## Sc2Ni3SnGe [Pm, No. 6]
DFT-PBEsol results
average volume per atom: 15.5 Å3/atom

## MgTl2SiTe4 (100) surface [I-42m, No. 121], 4.2 Å slab
PET-OMAD-S (machine-learned potential) results
specific surface energy: 0.21 J/m2

## Ti2Pd2Ni2InAl [P-4m2], neutral Ni-on-In antisite, 32-atom cell, from the pure elements
PET-OMat-S (machine-learned potential) results
ΔEf: 0.71 eV

## Sr2NiPdSe4 [C2/m]
GW (G0W0@r2SCAN) results
calculated band gap Eg: 0.47 eV